With DD-r2SCAN, we obtain for silicon-site vanadium in beta-Si3N4 (total magnetic moment 1 μB for q = 0 and 2 μB for q = -1) (remark: such values missed their lab check) an emission width at 0 K (electron capture at charge 0) of 0.64 eV and an emission width at 0 K (hole capture at charge -1) of 0.62 eV.
Calculations on C on Si's site next to a vacancy of Si in diamond cubic Si (Fd-3m) (net spin 1 μB at charge -1 and 0 μB at charge -2) with DFT-r2SCAN (remark: the spin is unsure; one charge would lose its carrier to a band; such values missed their lab check) yield an emission width at 0 K (hole capture at charge -2) of 0.04 eV.
With DD-r2SCAN, we obtain for a vacancy of C next to a vacancy of Si in 4H-SiC (P63mc) (on the hexagonal site of Si and the quasi-cubic site of C, net spin 2 μB at charge 0 and 1 μB at charge -1, in a metastable form at charge -1) (remark: the spin is unsure; such values missed their lab check) an emission width at 0 K (electron capture at charge 0) of 0.39 eV and an emission width at 0 K (hole capture at charge -1) of 0.36 eV.
Calculations on the iridium interstitial (Ir_i) in alpha-GaN (total magnetic moment 1 μB for q = +2 and 0 μB for q = +1) with DFT-HSE06 (remark: one charge is never the lowest (negative U); such values missed their lab check) yield an emission width at 0 K (electron capture at charge +2) of 0.43 eV.
With DD-r2SCAN, we obtain for interstitial Ta in monoclinic HfO2 (P21/c) (net spin 0 μB at charge +1 and 1 μB at charge 0) (remark: a lower electronic state was found; the host also self-traps holes; such values missed their lab check) an emission width at 0 K (hole capture at charge 0) of 0.38 eV.